DFT results

[DFT-PBEsol] PtPd₃Fe₄ [I4/mmm, no. 139], moments aligned ferromagnetically: lattice constant a = 3.777 Å, lattice constant c = 14.83 Å, density = 11.58 g/cm³, mean distance to the nearest neighbour = 2.643 Å
[DFT-r2SCAN] TaNbW₂Co₈ [P3m1, no. 156], -1.5% strain applied along the [1-100] axis: lattice constant a = 4.626 Å, lattice constant c = 7.662 Å, density = 12.89 g/cm³, mean distance to the nearest neighbour = 2.435 Å, shortest distance from Ta to its first shell of neighbours = 2.700 Å, longest distance from Ta to its first shell of neighbours = 2.892 Å
[DFT-r2SCAN] YScSe2O6F2 [Pm], +0.8% biaxial strain in the (010) plane: lattice constant a = 4.287 Å, lattice constant b = 6.828 Å, lattice constant c = 6.478 Å, density = 3.743 g/cm³, mean distance to the nearest neighbour = 1.847 Å, shortest distance from Y to its first shell of neighbours = 2.142 Å
[DFT-r2SCAN] CrRu₂Rh₆ [C2/m, no. 12], +2.4% (001) biaxial strain: lattice constant a = 14.26 Å, lattice constant b = 2.747 Å, lattice constant c = 6.580 Å, density = 11.58 g/cm³, mean distance to the nearest neighbour = 2.602 Å, shortest distance from Rh to its first shell of neighbours = 2.578 Å